With PET-OMAD-S (machine-learned potential), we obtain for rock salt WN an energy per atom referenced to the WC-type structure of 400.4 meV/atom.